We ran r²SCAN on ZrRu2Si2 [I4/mmm] (on the lattice of ZrNi2Si2) and found that its electron-phonon resistivity at 300 K is 14.2 μΩ cm.
We ran r²SCAN on SnHfGe2O8 [Cmmm] and found that its hole conductivity effective mass (directional harmonic mean) is 1.530 m₀, its GH is 121.5 GPa, its isotropic Young's modulus in the Voigt–Reuss–Hill (VRH) scheme is 311.1 GPa, its Poisson's ratio (Hill) is 0.280 and its vL (polycrystal) is 7.384 km/s.
When BiGeSbSe4 [R3m] is calculated with r2SCAN+rVV10, the mean atomic volume is 26.6 Å3/atom.
We ran r²SCAN on ZnMgSSe [P-4m2] (biaxially strained by +2% in the (001) plane) and found that its ε⊥ (normal to the (001) plane) is -2.593 %.
We ran HSE03 on IrCo5Sc2B4 [Cmmm] and found that its calculated Eg is 0.00 eV.
We ran HSE on SrBa4O5 [I4/m] and found that its calculated lowest direct bandgap is 3.485 eV.
When PtAgZn6 [P-6m2] is calculated with GGA-PBEsol, the incompressibility is 129 GPa.
When NbAlO4 [I-4m2] (biaxially strained by -2% in the (001) plane) is calculated with r²SCAN, the a-axis lattice constant is 3.727 angstrom, the unit-cell parameter c is 9.690 angstrom, the crystal density is 4.537 g/cm^3, the average nearest-neighbour interatomic distance is 1.916 angstrom, the smallest first-neighbour distance of aluminum is 1.907 angstrom and the maximum first-shell Al–neighbour separation r_max is 1.923 angstrom.
When BiLiS2 [R-3m] (+1.5% biaxial (0001) strain at constant perpendicular cell length) is calculated with DFT-LDA, the E_strain is 3.447 meV/atom and the mean in-plane normal stress in the tension-positive convention is 1.957 GPa.
We ran SOGGA on Zr4SeS [P-6m2] and found that its ΔEf is -1.05 eV per atom.
We ran HSE on Sr2Fe2OSe2F2 [I4/mmm] (at 12 GPa) and found that its maximum local spin moment is 3.458 Bohr magnetons.
We ran r2SCAN+D4 on wurtzite ZnSe [P63mc] and found that its calculated Eg is 1.97 eV. Experiment gives ZnSe (P63mc) a band gap of 2.8 eV (wurtzite, 0 K, direct).